[r²SCAN+rVV10] 1T-VS₂ (P3̄m1): percent expansion of the a axis for 1% volume expansion = 0.13, per cent change in c-axis length for a unit-cell volume change of 1 per cent = 0.75
[r2SCAN meta-GGA] α-GaAsO₄: mean coefficient of linear thermal expansion at 1000 K = 11.1 ppm/K
[r2SCAN meta-GGA] BiNiSe (P2₁3): energy of the highest-frequency phonon mode = 25 meV
[r2SCAN meta-GGA] Ca₄HoO(BO₃)₃ (Cm): stiffness matrix element C44 = 27.8 GPa, stiffness matrix element C55 = 47.4 GPa, stiffness matrix element C66 = 56.8 GPa, stiffness matrix element C15 = 6.3 GPa, stiffness matrix element C25 = 1.2 GPa, stiffness matrix element C35 = 4.4 GPa